When the reaction MoF6 → MoF5* + F* (opening one of the surface's Si-O bonds) on methylated amorphous SiO2 (a model of SiOCH), with 2.8 Si-CH3 and 1.4 OH per nm² (1.45 nm² cell) is calculated with rev-vdW-DF2//r2SCAN+rVV10 (remark: not checked against measurements; one patch of a glass that a learned potential made; the slab may have a lower form), the reaction energy (from the separated reactants to the adsorbed products) is -0.41 eV.
We ran RPBE//rev-vdW-DF2 on bond scission in adsorbed C₂H₄ to give 2 CH₂* on Rh(111) (remark: not checked against measurements) and found that its reaction energy (each species adsorbed separately) is 0.47 eV.
When the dissociation of adsorbed H₂ into 2 H adatoms on Ir(111) at an acetylacetonate coverage of 3.1 nm⁻² (1.61 nm² cell, acac: acetylacetonate) is calculated with r2SCAN+rVV10//rev-vdW-DF2 (remark: not checked against measurements; an adsorbed state may be short-lived; only a state on top of the layer, and a chemisorbed one may have been missed; it may split as it lands; the layer rearranges into a lower form than its reference; the layer has a lower arrangement that the search missed; the search may have missed a lower arrangement of the layer), the reaction energy (each species adsorbed separately) is -0.85 eV.
When the reaction [C4H7O]* + Ru(tmm)(CO)3 → [C4H7O]Ru(tmm)(CO)2* + CO (Ru(tmm)(CO)3 = tricarbonyl(trimethylenemethane)ruthenium) at a full inhibitor layer of butanal (bound by butanal → C4H7O* + ½ H2; 5.6 per nm²) on bare TiN(100) (1.78 nm² cell) is calculated with optB88-vdW//r2SCAN+rVV10 (remark: not checked against measurements), the reaction energy (from the separated reactants to the adsorbed products) is 1.95 eV.
When the reaction B-O + HF → B-F + H-O of one molecule with one B-O bond in borosilicate glass with an atomic ratio B:Si = 4:15 (modeled as Si₃₀B₈O₇₂) (for one 1.37 Å B–O bond chosen for a low-energy transition state, attacked B bonded to 3 O, leaving O bonded to 1 B and 1 Si with a bond angle of 124°) is calculated with r2SCAN on r2SCAN+rVV10 geometries (remark: the same calculation in r2SCAN+rVV10 missed its lab check on reaction energies; the glass is a bond-switching model), the reaction energy (from the free gas and the empty glass, negative if favourable) is -0.65 eV.
When the WCl₆ + SiI₃ → WCl₅ + SiClI₃ reaction with all species adsorbed on the Si-terminated (112) surface of the tetragonal phase of WSi₂ is calculated with r2SCAN+rVV10//rev-vdW-DF2 (remark: this method puts whole depositions too far uphill; an adsorbate has partly split), the reaction energy (each species adsorbed separately) is -0.13 eV.
We ran r2SCAN+rVV10//rev-vdW-DF2 on the reaction CHCCHCO* → CCCHCO* + H* on Ru(10-11) (remark: not checked against measurements) and found that its reaction energy (each species adsorbed separately) is 0.13 eV.
We ran ωB97M-V//r2SCAN+rVV10 with a CCSD(T) cluster correction on the etch step (*Si)SiCl3 + HCl(g) → *SiH + SiCl4(g) (HCl breaking the last Si-Si back bond; once the site has reacted with 2 HCl) on Si(111) covered by 1 ML H (one per top Si atom) (lateral cell area of 1.15 nm²) (remark: not checked against measurements; other bonds change too) and found that its reaction energy (from the separated reactants to the adsorbed products, before desorption) is -0.79 eV.
When the splitting of surface-bound SiF₂I into surface-bound SiFI and one fluorine adatom on the nickel/silicon-terminated (010) face of NiSi (b the shortest axis, c the longest) is calculated with optB88-vdW//rev-vdW-DF2 (remark: not checked against measurements), the reaction energy (each species adsorbed separately) is -0.57 eV.
We ran HSE06-D3(BJ)//r2SCAN+rVV10 on the reaction pyrrole → NC4H4* + H* (by N-H scission, opening one of the surface's Si-N bonds) on amorphous Si₃N₄ surface with 4.3 NH₂ nm⁻² and 4.3 NH nm⁻² (lateral cell area: 1.16 nm²) (remark: not checked against measurements; its edge-sharing tetrahedra may be unusually reactive; one patch of a glass that a learned potential made; the slab has a lower form) and found that its reaction energy (from the separated reactants to the adsorbed products, with the surface annealed) is -0.72 eV.
We ran HSE06-D3(BJ)//r2SCAN+rVV10 with a CCSD(T) cluster correction on the reaction Cl* + H* → HCl(g) (recombinative desorption) at two bonded surface atoms (Si-Cl and Ge-H) on otherwise H-terminated Si(110) (1.25 nm² slab cell) (remark: not checked against measurements) and found that its reaction energy (to the separated products) is 2.69 eV, its reaction energy (to the adsorbed products, before desorption) is 2.43 eV and its desorption energy of the gaseous product is 0.26 eV.
We ran rev-vdW-DF2 on the reaction MoCl2* → MoCl* + Cl* on Mo(110) (remark: this method puts whole depositions too far uphill) and found that its reaction energy (each species adsorbed separately) is 0.04 eV.
We ran RPBE//rev-vdW-DF2 on SiClF₃* → SiF₃* + Cl* on the Si-terminated NbSi₂(101̄2) surface (remark: not checked against measurements) and found that its reaction energy (each species adsorbed separately) is -0.55 eV.
When the reaction BCl3 → BCl2* + Cl* on a-Al₂O₃ (7.2 OH/nm²) (lateral cell area: 1.11 nm²) is calculated with rev-vdW-DF2//r2SCAN+rVV10 (remark: not checked against measurements; one patch of a glass that a learned potential made; other bonds change too; the slab has a lower form), the reaction energy (from the separated reactants to the adsorbed products) is -1.31 eV.
When the reaction 2 As (top layer) → As2(g) + a dimer vacancy (desorption of a group V dimer) at the two atoms of one dimer (bare As and bare As) on clean Si(001)-2×1, strained by +3.0% in its plane, with its top layer of As (2.51 nm² slab cell) is calculated with HSE06-D3(BJ)//r2SCAN+rVV10 (remark: not checked against measurements; for the first to leave a perfect terrace), the reaction energy (to the separated products) is 6.55 eV.
We ran rev-vdW-DF2 on the formation of cyclo[CH₂CH₂CH₂CHCH]* and H* from cyclo[CH₂CH₂CH₂CH₂CH]* on the Si termination of PtSi(011) (lattice constants b < a < c) (remark: not checked against measurements) and found that its reaction energy (each species adsorbed separately) is -0.26 eV.